compound, system, functional, remark, result
Si(100)-(2×1):F with one F on each dimer atom, "etch step (*Si)2(*SiF)Si• + SF6(g) → (*Si)2(*SiF)SiF + SF5(g) (the dangling bond taking F from SF6), A = 1.18 nm² per surface cell", r2SCAN+rVV10, -, Si-F distance at the transition state (a bond that the reaction forms) 2.16 Å; F-S distance at the transition state (a bond that the reaction breaks) 1.79 Å; lower bound on the transition state's imaginary frequency 518 cm-1
β-Si3N4(0001) with 6.0 NH2 and 6.0 NH per nm², "etch step (*N)2(*NH)SiCl + HF(g) → (*N)2(*NH)SiF + HCl(g) (HF replacing Cl), 1.50 nm² cell", r2SCAN+rVV10, -, Si-F distance at the transition state (a bond that the reaction forms) 2.70 Å; Cl-H distance at the transition state (a bond that the reaction forms) 1.79 Å; F-H distance at the transition state (a bond that the reaction breaks) 1.00 Å; Si-Cl distance at the transition state (a bond that the reaction breaks) 3.61 Å
methyl-capped low-cristobalite SiO2(101) with 2.4 trimethylsiloxyl groups and 2.4 OH per nm², "etch step (*O)Si(CH3)3 + HF(g) + NH3(g) → (*O)SiF(CH3)2 + CH4(g) + NH3(g) (HF replacing CH3, with NH3 as the proton's relay), A = 1.63 nm² per surface cell", r2SCAN+rVV10, -, Si-F distance at the transition state (a bond that the reaction forms) 1.71 Å; N-H distance at the transition state (a bond that the reaction forms) 1.01 Å; C-H distance at the transition state (a bond that the reaction forms) 1.34 Å; F-H distance at the transition state (a bond that the reaction breaks) 2.55 Å; N-H distance at the transition state (a bond that the reaction breaks) 1.38 Å; Si-C distance at the transition state (a bond that the reaction breaks) 2.08 Å
hydrogen-passivated Si0.5Ge0.5(100)-2×1 surface with a single H bonded to every dimer atom, "etch step (*GeH)(*Si)2SiF + HF(g) + H2O(g) → (*GeH)(*Si)SiF2 + *SiH + H2O(g) (HF breaking the Si-Si back bond, with H2O as the proton's relay), attack on the 2.36 Å bond of Si, initial distances to F, Si, Si and Ge of 1.62, 2.35, 2.36 and 2.46 Å respectively, 1.22 nm² slab cell", r2SCAN+rVV10, one random arrangement of the alloy, Si-F distance at the transition state (a bond that the reaction forms) 1.66 Å; O-H distance at the transition state (a bond that the reaction forms) 1.00 Å; Si-H distance at the transition state (a bond that the reaction forms) 2.06 Å; F-H distance at the transition state (a bond that the reaction breaks) 1.57 Å; O-H distance at the transition state (a bond that the reaction breaks) 1.07 Å; Si-Si distance at the transition state (a bond that the reaction breaks) 3.09 Å